DFT-r2SCAN gives an O atom (bonded to 1 In, 1 Ga and 1 Zn at 1.87 to 2.11 Å) in amorphous InGaZnO4 of low density (5.53 g/cm³) (defect-free, quenched sample 4) (remark: such values missed their lab check; a learned potential made the glass) a C_Q(¹⁷O) of 5.15 MHz and an electric field gradient asymmetry parameter of 0.39.